When neutral antisite Ti on the Sn sublattice (Ti_{Sn}) in hexagonal SnTiScN (space group P6_3mc, No. 186) (32-site supercell) is calculated with r²SCAN, the DOS within ~0.4 eV of EF is 0.535 states/eV per atom.

We ran HSE06 on cubic CrRbCs2F6 (space group Fm-3m, No. 225) and found that its E_f is -3.03 eV/atom.

When Cd2Hg2ZnS5 (space group Cm) is calculated with Stillinger-Weber (force field), the average volume per atom is 23.9 Å^3/atom.

When the (101) tetragonal Al4Ti2Hf surface (space group I4/mmm, No. 139) (4.1 Å thick) is calculated with SOGGA, the γ_surf is 2.05 J/m2.

We ran TM on a neutral Pt vacancy in BaPtTe (space group P63/mmc) (24-atom cell, from the pure elements) (remark: doubtful: it includes the strain energy of another functional's geometry) and found that its formation energy E_f is -0.14 eV.

We ran PBEsol on the (11-20) surface of Hf2PdNi3Al2 (space group P3m1) (6.1 Å film) and found that its E_vac − EF is 4.49 eV.

We ran PBEsol on substitutional Hf on the Ca site (Hf_{Ca}) in cubic Cu4AgCa (space group F-43m, No. 216) (1 of 4 replaced) and found that its DOS within ~0.4 eV of EF is 0.465 states/eV per atom.

We ran HSE06 on the (110) tetragonal NbTa2TiC4 surface (space group P4/mmm, No. 123) (11.0 Å thick) (remark: doubtful: it includes the strain energy of another functional's geometry) and found that its γ_surf is 1.75 J/m2.